First-principles data

monoclinic HfO2 in P21/c, selenium replacing oxygen (SeO), on the O site with 3 Hf neighbours at a mean 2.08 Å, net spin 1 μB at charge +1 and 0 μB at charge 0 | HISS (remark: it has rearranged away from the named sites; one charge is never the lowest (negative U); such values missed their lab check) | vertical emission energy if radiative (electron capture at charge +1): 2.75 eV | vertical photoionization energy (electron release from charge 0): 5.21 eV
beta-Si3N4 in P63/m, vacancy of N next to a vacancy of Si, on the N site with 3 Si neighbours at a mean 1.73 Å, net spin 1 μB at charge 0 and 0 μB at charge -1, in a metastable form at charge -1 | DD-r2SCAN (remark: such values missed their lab check) | vertical emission energy if radiative (electron capture at charge 0): 3.65 eV | vertical photoionization energy (electron release from charge -1): 5.53 eV | vertical emission energy if radiative (hole capture at charge -1): 1.42 eV | vertical photoionization energy (hole release from charge 0): 3.30 eV
quartz (SiO2) in P3221, niobium replacing silicon (NbSi), net spin 0 μB at charge +1 and 1 μB at charge 0 | HISS (remark: such values missed their lab check) | vertical emission energy if radiative (electron capture at charge +1): 2.30 eV | vertical photoionization energy (electron release from charge 0): 5.29 eV | vertical emission energy if radiative (hole capture at charge 0): 3.68 eV | vertical photoionization energy (hole release from charge +1): 6.68 eV
wurtzite GaN in P63mc, F on N's site next to a vacancy of Ga, net spin 2 μB at charge +1 and 1 μB at charge 0 | HSE06 (remark: the spin is unsure; such energies were too low in their lab check) | vertical emission energy if radiative (electron capture at charge +1): 1.53 eV | vertical photoionization energy (electron release from charge 0): 2.61 eV | vertical emission energy if radiative (hole capture at charge 0): 0.61 eV | vertical photoionization energy (hole release from charge +1): 1.68 eV
beta-Ga2O3 in C2/m, vacancy of O next to interstitial H, on the O site with 3 Ga neighbours at a mean 1.91 Å, net spin 0 μB at charge +3 and 1 μB at charge +2, in a metastable form at charge +3 | HSE06 (remark: it has rearranged away from the named sites; one charge is never the lowest (negative U); the pair isn't bound at some charges; the host also self-traps holes; such energies were too low in their lab check) | vertical emission energy if radiative (hole capture at charge +2): 0.46 eV
Si-I, aluminum-vacancy pair (AlSi–VSi), net spin 2 μB at charge -1 and 1 μB at charge -2 | r2SCAN (remark: the spin is unsure; it has rearranged away from the named sites; such energies were too low in their lab check) | vertical emission energy if radiative (electron capture at charge -1): 0.06 eV | vertical photoionization energy (electron release from charge -2): 0.12 eV | vertical emission energy if radiative (hole capture at charge -2): 0.65 eV | vertical photoionization energy (hole release from charge -1): 0.72 eV
4H-SiC, silver at an interstitial site (Ag_i), net spin 1 μB at charge 0 and 0 μB at charge -1, in a metastable form at charge 0 | HISS (remark: one charge is never the lowest (negative U); such values missed their lab check) | vertical emission energy if radiative (electron capture at charge 0): 0.78 eV | vertical photoionization energy (electron release from charge -1): 1.73 eV | vertical emission energy if radiative (hole capture at charge -1): 1.95 eV | vertical photoionization energy (hole release from charge 0): 2.90 eV
m-ZrO2, sulfur replacing oxygen (SO), on the O site with 3 Zr neighbours at a mean 2.09 Å, net spin 1 μB at charge +3 and 0 μB at charge +2, in a metastable form at charge +2 | DD-r2SCAN (remark: it has rearranged away from the named sites; one charge is never the lowest (negative U); the host also self-traps holes; such values missed their lab check) | vertical emission energy if radiative (hole capture at charge +2): 0.38 eV | vertical photoionization energy (hole release from charge +3): 2.55 eV